Computed values

La4 N2 O1, (11-20) thin film, approximately 9 Å thick, indexed in the ordered unit cell, with Gd on the outermost La sites
functional: PBEsol
E_vac − EF: 2.65 eV

orthorhombic Se5 Zr1 [Cmcm]
functional: vdW-DF2
Hill-averaged shear modulus GH: 8.71 GPa
aggregate Young's modulus Y (VRH): 23.26 GPa
Poisson's ratio νH in the Hill approximation: 0.335

monoclinic In1 Na1 P1 [C2/m], lead incorporated on the phosphorus sublattice, 1-in-12 replacement
functional: r²SCAN+rVV10
substitutional energy: 1.57 eV

monoclinic S2 Se6 Sn3 Ti1 [Cm], 2D sheet, 1 monolayer
functional: rVV10
cleavage energy Ecl: 0.38 J m⁻²

hexagonal As1 N2 P1 V4 [P-6m2], chlorine incorporated on the nitrogen sublattice, 1-in-8 replacement
functional: PBEsol
electronic density of states near the Fermi level (within about 0.4 eV): 0.675 states/eV per atom

C15 LaRh2 [Fd-3m]
functional: r²SCAN
remark: doubtful: the average over energy may be far from the value at the Fermi level itself, and can even change the other way
electronic density of states near the Fermi level (within about 0.4 eV): 0.668 states/eV per atom

hexagonal Ga3 Nb2 Pt1 [P63/mmc], neutral niobium vacancy defect, calculated in a cell of 36 atoms
functional: HSE06
electronic density of states near the Fermi level (within about 0.4 eV): 0.324 states/eV per atom

monoclinic F1 Na1 Ni1 O4 S1 [C2/c], neutral fluorine vacancy defect, pure-element reservoirs, 32-atom supercell
functional: PBEsol
remark: not the ground state
E_form: 4.01 eV

tetragonal Co5 Fe8 Ni3 [P4mm], ruthenium incorporated on the iron sublattice (site 8 of 8), doped with 12.5% ruthenium
functional: r²SCAN
cell length a: 2.847 Å
c: 22.94 Å
mean distance between the dopant and its 14 nearest neighbours: 2.727 Å
relative change in volume per atom: 1.422 %

Cd3HgGe2Te8 [C2]
functional: r²SCAN
mean atomic volume: 35.4 Å3/atom

hexagonal Ba1 Se3 Ta1 [P63/mmc], (10-10) surface, 12.3-Å-thick slab
functional: GAM
E_vac − EF: 3.08 eV

rhombohedral Cd2 In2 O5 [R3m], (11-20) surface, 3.5-Å-thick slab
functional: LDA
remark: doubtful: it includes the strain energy of another functional's geometry
specific surface energy: 0.91 J m⁻²

orthorhombic Cr1 Mg3 N4 [Pmn21], silicon incorporated on the nitrogen sublattice (site 1 of 3), doped with 6.25% silicon
functional: HISS
remark: doubtful
calculated largest gap near EF: 1.324 eV

orthorhombic Ge1 Pt2 Sn1 [Pmmn], (100) surface, 4.0-Å-thick slab
functional: MS-B86bl
remark: doubtful: it includes the strain energy of another functional's geometry
specific surface energy: 0.82 J m⁻²

orthorhombic Al3 La3 Si1 [Imm2], (010) surface, 8.8-Å-thick slab
functional: LDA
remark: doubtful: it includes the strain energy of another functional's geometry
specific surface energy: 1.24 J m⁻²

Al1 Au2, (110) thin film, ≈10 Å thick, Au → Hg substitution at the outermost Au sites
functional: PBEsol
average nearest-neighbour interatomic distance: 2.584 Å
distance between the outermost atomic planes: 10.14 Å
substituent–host NN distance in the slab: 2.838 Å